Calculated properties

* Ta2V3B6 in Cmmm: DFT-r2SCAN shear modulus 231 GPa, modulus of elasticity 548 GPa, Poisson ratio 0.19, theoretical density 9.18 g/cc, inverse volume compressibility 290 GPa, A^U 0.10